Calculated properties

CrAsSe (space group P2₁3), (001) slab, slab thickness = 12.1 Å / PBEsol / electron affinity 4.61 eV
TiZrHf₂N₄ (space group P4/mmm), niobium substitutional on zirconium, 1-in-4 replacement / HSE06 / density of states within about 0.4 eV of the Fermi level 0.293 states/eV per atom
HfTiNi2SiGe (space group Cm) / LDA (remark: doubtful: it includes the strain energy of another functional's geometry) / energy of mixing from HfTiNi2Si2 and HfTiNi2Ge2 in the R3m structure -1.183 meV/atom
SnPdPtRh (space group Pmmm) / vdW-DF-C09 / density of states within about 0.4 eV of the Fermi level 0.797 states/eV per atom
CoIr₃Si₂ (space group Pmc2₁), (110) slab, slab thickness = 6.9 Å / PBEsol / density of states within about 0.2 eV of the Fermi level 0.797 states/eV per atom / spin polarisation near the Fermi level -17.13 % / largest spin moment on one atom 1.101 μB
CdI2-type silicon disulfide, molybdenum substitutional on silicon, 1-in-9 replacement / TASK / calculated widest gap near the Fermi level 0.797 eV / calculated gap between filled and empty levels 0.184 eV
In₈P₄As₃Sb (space group P3m1), neutral indium antisite on the arsenic site (site 1 of 3), 48-atom supercell, referenced to the pure elements / r2SCAN+D3(BJ)-ATM (remark: doubtful) / formation energy 2.33 eV
MnGeTe3 (space group R-3), sheet, 1 layer / mBEEF / net magnetic moment 0.80 μB/atom